FrMgP in P4/nmm by r²SCAN+rVV10 => closest Mg–P contact distance 2.63 Å, closest Fr–P contact distance 3.63 Å
TaMo2B2 (tantalum molybdenum boride) in P4/mbm by DFT-r2SCAN => shortest B–B distance 1.91 Å, closest Mo–B contact distance 2.38 Å, closest Ta–B contact distance 2.47 Å
Sc8C3As2 in C2/m by DFT-r2SCAN => closest Sc–C contact distance 2.25 Å, closest Sc–As contact distance 2.68 Å
AgHgPS3 in Cc by DFT-r2SCAN => closest P–S contact distance 2.12 Å, closest Hg–S contact distance 2.47 Å, closest Ag–S contact distance 2.50 Å
Cs3AgTe2O8 in P-3m1 by DFT-r2SCAN => closest Te–O contact distance 1.81 Å, closest Ag–O contact distance 2.52 Å, closest Cs–O contact distance 2.88 Å
Rb2OsBr2Cl4 in Fmmm by r²SCAN+rVV10 => closest Os–Cl contact distance 2.31 Å, closest Os–Br contact distance 2.50 Å, closest Rb–Cl contact distance 3.51 Å
Ta4InSiC2 in P-6m2 by DFT-r2SCAN => closest Ta–C contact distance 2.18 Å, closest Ta–Si contact distance 2.64 Å, closest Ta–In contact distance 3.01 Å
BaMg2InGe in I4mm by DFT-r2SCAN => closest In–Ge contact distance 2.77 Å, closest Mg–Ge contact distance 2.82 Å, closest Ba–Ge contact distance 3.60 Å
Ta5NbPt2 in P-4m2 by DFT-r2SCAN => closest Ta–Nb contact distance 2.57 Å, shortest Ta–Ta distance 2.58 Å, closest Ta–Pt contact distance 2.86 Å
BaSrNi4Si2 in P-6m2 by DFT-r2SCAN => closest Ni–Si contact distance 2.34 Å, closest Sr–Ni contact distance 2.97 Å, closest Ba–Ni contact distance 3.13 Å
Ti2Sb (titanium antimonide) in I4/mmm by DFT-r2SCAN => closest Ti–Sb contact distance 2.77 Å, shortest Ti–Ti distance 2.79 Å
Ca3Cu9Ga2 intermetallic in Immm by DFT-r2SCAN => shortest Cu–Cu distance 2.43 Å, closest Cu–Ga contact distance 2.45 Å, closest Ca–Cu contact distance 2.85 Å
Tb4HfAl15 intermetallic in R-3m by DFT-r2SCAN => shortest Al–Al distance 2.75 Å, closest Tb–Al contact distance 2.94 Å, closest Hf–Al contact distance 2.97 Å
La2Rh5C3 (lanthanum rhodium carbide) in P4/mbm by DFT-r2SCAN => shortest C–C distance 1.34 Å, closest Rh–C contact distance 2.02 Å, closest La–C contact distance 2.95 Å
C32H36Br2N4 in P-1 by r²SCAN+rVV10 => closest H–N contact distance 1.05 Å, closest C–H contact distance 1.08 Å, closest C–N contact distance 1.35 Å, shortest C–C distance 1.37 Å, closest C–Br contact distance 1.88 Å
CsC4O3N2H4I in P-1 by DFT-r2SCAN => closest N–H contact distance 1.03 Å, closest C–H contact distance 1.09 Å, closest C–O contact distance 1.22 Å, closest H–I contact distance 2.56 Å, closest Cs–O contact distance 3.13 Å
HBr phase III in Cmc21 by r²SCAN+rVV10 => closest H–Br contact distance 1.45 Å
Ca2InRh3O8 in R3m by DFT-r2SCAN => closest Rh–O contact distance 2.02 Å, closest In–O contact distance 2.06 Å, closest Ca–O contact distance 2.16 Å
MnFeAl2 intermetallic in I4/mmm by DFT-r2SCAN => closest Fe–Al contact distance 2.65 Å, closest Mn–Al contact distance 2.65 Å
Cs3Ca2H7 (cesium calcium hydride) in I4/mmm by DFT-r2SCAN => closest Ca–H contact distance 2.29 Å, closest Cs–H contact distance 3.17 Å
Nb4CoSi (niobium cobalt silicide) in P4/mcc by DFT-r2SCAN => shortest Co–Co distance 2.50 Å, shortest Si–Si distance 2.50 Å, closest Nb–Co contact distance 2.58 Å
Cu2Au12Zn5 intermetallic in C2/m by DFT-r2SCAN => closest Cu–Au contact distance 2.58 Å, closest Au–Zn contact distance 2.60 Å
MnCoNiZn intermetallic in F-43m by DFT-r2SCAN => closest Co–Zn contact distance 2.48 Å, closest Mn–Co contact distance 2.48 Å, closest Mn–Ni contact distance 2.48 Å
LiSr2MnH6 (lithium strontium manganese hydride) in Fm-3m by DFT-r2SCAN => closest Mn–H contact distance 1.74 Å, closest Li–H contact distance 2.00 Å, closest Sr–H contact distance 2.65 Å
HfNi6Ga6 intermetallic in Immm by DFT-r2SCAN => closest Ni–Ga contact distance 2.44 Å, closest Hf–Ga contact distance 2.74 Å
K3OsO4(OH)2 in P2_1/m by DFT-r2SCAN => closest O–H contact distance 0.97 Å, closest Os–O contact distance 1.77 Å, closest K–O contact distance 2.63 Å
CsMnZrF7 (cesium manganese zirconium fluoride) in Cmcm by r²SCAN+U => closest Zr–F contact distance 2.04 Å, closest Mn–F contact distance 2.13 Å, closest Cs–F contact distance 2.97 Å
Y2TiCo2 intermetallic in Immm by DFT-r2SCAN => shortest Co–Co distance 2.39 Å, closest Ti–Co contact distance 2.48 Å, closest Y–Co contact distance 2.91 Å
Tl3BeF5 (thallium beryllium fluoride) in I4/mcm by DFT-r2SCAN => closest Be–F contact distance 1.56 Å, closest Tl–F contact distance 2.70 Å
RbCoAsO4 in R-3 by r²SCAN+U => closest As–O contact distance 1.67 Å, closest Co–O contact distance 2.09 Å, closest Rb–O contact distance 2.85 Å
K2Cu2NpS4 (potassium copper neptunium sulfide) in C2/m by DFT-r2SCAN => closest Cu–S contact distance 2.32 Å, closest Np–S contact distance 2.70 Å, closest K–S contact distance 3.20 Å
Rb2Ag2SeS in Amm2 by r²SCAN+rVV10 => closest Ag–S contact distance 2.38 Å, closest Ag–Se contact distance 2.48 Å, closest Rb–S contact distance 3.29 Å, closest Rb–Se contact distance 3.35 Å